First-principles data

formula & symmetry & system & theory & remark & result \\
\hline
In5GaAs3Sb3 & P3m1 & neutral In vacancy (site 4 of 5), 36-atom cell, from the pure elements & SevenNet-l3i5+D3(BJ) (machine-learned potential) & - & formation enthalpy 2.15 eV \\
ReMoTaS$_6$ & - & neutral vacancy on the S sublattice (V$_{\mathrm{S}}$) (next to 1 Re and 2 Ta) in a sheet, simulation box of 27 atoms & DFT-HSE06 & - & EA 4.50 eV \\
Cu$_2$Li$_2$TeO$_6$ & C2/m & neutral Xe interstitial defect (Xe$_{\mathrm{i}}$), 33 atoms per supercell, pure elements as reference & r²SCAN+D3(BJ)-ATM & doubtful: it includes the strain energy of another functional's geometry & formation enthalpy 6.50 eV \\
Ti$_2$O$_3$ & - & slab cut parallel to the (11$\bar{2}$0) plane, thickness ≈ 8 Å, S substituted for the outermost O & DFT-PBEsol & - & DOS near E$_F$ (about ±0.2 eV) 0.509 states/eV per atom \\
Mg$_2$C$_3$ & C2/m & (100) surface plane, film 18.6 angstroms in thickness & DFT (LDA) & - & EA 3.55 eV \\
Hf2CoNi6 & - & (001) film, about 12 Å thick (on the ordered crystal's own axes), with Pd for the outermost Ni & TM & - & DOS near E$_F$ (about ±0.2 eV) 0.876 states/eV per atom; spin polarization around the Fermi energy -22.06 %; maximum spin magnetic moment on a single atom 1.021 Bohr magnetons \\
GaZn$_2$Y$_3$ & - & slab cut parallel to the (110) plane, ca. 8 Å thick & DFT-HSE06 & - & DOS near E$_F$ (about ±0.2 eV) 0.564 states/eV per atom \\
NiPt$_3$Ti$_4$Ge$_4$ & R3m & Pd replacing Ni (Pd$_{\mathrm{Ni}}$), 1 of 4 replaced & DFT-r2SCAN & - & substitution energy E$_{sub}$ 0.01 eV \\